crystal & symmetry & case & measured & theory & result \\
\hline
cesium metaborate (CsBO$_{2}$) & Cmc2$_{1}$ & (010) surface & - & r2SCAN+rVV10 & γ$_{surf}$ 0.24 J m⁻² \\
AlNa$_{3}$O$_{3}$ & C2/m & - & - & DFT (r2SCAN) & calculated bandgap 3.56 eV \\
BeIr$_{2}$ & I4/mcm & - & - & DFT (PBE) & mass per unit volume 17.77 g/cm³; ΔE vs. competing phases 178 meV/atom; atomization energy per atom 6.32 eV/atom; electronic DOS g(E$_{F}$) 1.20 per eV per atom \\
CdCl2 & P-3m1 & - & - & r2SCAN+D4 & net spin moment 0.00 μB per atom \\
SrLiSF & P4/nmm & - & - & DFT (r2SCAN) & net spin moment 0.00 μB per atom \\
AlBe$_{3}$ScC$_{3}$ & R3m & - & - & DFT (r2SCAN) & atomic volume 9.1 A^3/atom \\
ThAlGeSi & P-3m1 & - & - & DFT (r2SCAN) & atomic volume 21.3 A^3/atom \\
perovskite mercury titanate & R$\bar{3}$c & - & - & DFT (r2SCAN) & crystal elongation from the Wulff construction 1; flatness of the Wulff construction 1.31; fractional area of the dominant set of symmetry-equivalent faces on the Wulff polyhedron 34 %; Wulff-averaged surface energy 0.76 J m⁻²; formation energy of a 5 nm nanoparticle -2.015 eV/atom; ECS sphericity 0.95 \\
Ga$_{5}$CoHf & P4/mmm & - & - & DFT (PBE) & formation energy per atom -0.34 eV/atom \\
(001) IrAcGe surface & P4/nmm & - & - & r2SCAN+rVV10 & electron work function 2.67 eV \\
BaErCuS3 & Cmcm & - & - & DFT (r2SCAN) & mass per unit volume 5.66 g/cm³; ΔE vs. competing phases -73 meV/atom \\
Ni$_{4}$Pr$_{3}$Sr & P2$_{1}$/m & compare: mixture & - & RPBE against the same mixture relaxed again & RPBE energy relative to the mixture of competing phases 45 meV/atom \\
Cr$_{2}$BrCl$_{4}$F & P1 & - & - & r2SCAN+rVV10 & formation energy per atom -1.72 eV/atom \\
BaSr2Pt3 & Cmcm & - & - & r2SCAN+rVV10 & formation energy per atom -0.81 eV/atom \\
BeGa2Se4 & I-4 & - & - & DFT (r2SCAN) & mass per unit volume 4.91 g/cm³; ΔE vs. competing phases -8 meV/atom; atomization energy per atom 3.58 eV/atom \\
Rh3AsTe3 & Cm & no spin & - & DFT (r2SCAN) & mass per unit volume 8.66 g/cm³; atomization energy per atom 4.12 eV/atom; electronic DOS g(E$_{F}$) 0.477 per eV per atom \\
boron nitride (BN) & P$\bar{6}$m2 & (0001) surface & BN (cubic, F-43m): electron affinity = -0.3 eV & r2SCAN+rVV10 & semi-local DFT ionization potential (IP) 6.06 eV; χ (semilocal DFT) 1.17 eV \\
ordered Ge$_{0.75}$Si$_{0.25}$O$_{2}$ & P2$_{1}$/c & - & - & DFT (r2SCAN) & formation energy per atom -2.07 eV/atom \\
rock-salt scandium phosphide & Fm$\bar{3}$m & - & density = 3.28 g/cm³ (X-ray), cohesive energy = 1062 kJ/mol (heats of formation) & DFT (PBE) & mass per unit volume 3.36 g/cm³; ΔE vs. competing phases -407 meV/atom; atomization energy per atom 5.32 eV/atom; electronic DOS g(E$_{F}$) 0.13 per eV per atom \\
(110) Ga$_{4}$Re surface & Im$\bar{3}$m & terminated at a different atomic plane & - & DFT (r2SCAN) & γ$_{surf}$ 1.21 J m⁻² \\
BiTa$_{6}$ & P4/nmm & - & - & r2SCAN+rVV10 & mass per unit volume 15.56 g/cm³; ΔE vs. competing phases 22 meV/atom; atomization energy per atom 7.49 eV/atom; electronic DOS g(E$_{F}$) 0.94 per eV per atom \\
Ta$_{2}$SbSe$_{2}$ & R3m & - & - & r2SCAN+rVV10 & mass per unit volume 9.93 g/cm³; ΔE vs. competing phases 107 meV/atom; atomization energy per atom 5.53 eV/atom; electronic DOS g(E$_{F}$) 0.51 per eV per atom \\
C$_{2}$H$_{4}$ adsorbate at the calcium center in the (001) surface of MgO & - & - & - & PBE-D3 & distance from the adsorption site 3.05 Å; ΔE$_{vac}$ -0.25 eV \\
Au/BeTe(3 ML)/GaAs(110) & - & - & - & DFT (PBEsol) & midgap state density (log10) 13.55 per eV and cm²; work per unit area to separate the interface into two free surfaces 1.42 J m⁻² \\
NbGaPbO$_{6}$ & P312 & - & - & r2SCAN+rVV10 & atomic volume 11.7 A^3/atom \\
Si: the Si(001) surface with 1 B, 1 Ge and 1 Si added, structure f57365 & - & - & - & PBEsol & E − E$_{initial}$ 1.19 eV \\
Pd$_{2}$LiH & P$\bar{3}$m1 & - & - & DFT (r2SCAN) & formation energy per atom -0.21 eV/atom \\
Co2PtCu & P-3m1 & - & - & DFT (r2SCAN) & atomic volume 12.3 A^3/atom \\
barium thorium carbide (Ba2ThC6) & C2/c & compare: mixture & - & DFT (LDA) & DFT-LDA atomic volume 18.66 A^3/atom; E$_{form}$ calculated within the LDA 0.033 eV/atom \\
Pb$_{2}$PtRhCs & C2/m & - & - & DFT (PBE) & mass per unit volume 9.14 g/cm³; atomization energy per atom 3.73 eV/atom; electronic DOS g(E$_{F}$) 0.29 per eV per atom \\
4H-SiC, doped with 10^19.85 cm⁻³ Al, grown at 2000 °C with anion share 1 & - & - & - & r2SCAN & log10 hole carrier concentration (cm-3) 19.18; acceptor transition level relative to the VBM 0.160 eV; log₁₀ solid solubility (cm⁻³) 20.47; dopant supersaturation -0.609 eV \\
L12 AlZr$_{3}$ & - & - & density = 5.971 g/cm³ (X-ray density) & r2SCAN+rVV10 & mass per unit volume 6.01 g/cm³; ΔE vs. competing phases -12 meV/atom; atomization energy per atom 5.73 eV/atom; electronic DOS g(E$_{F}$) 0.67 per eV per atom \\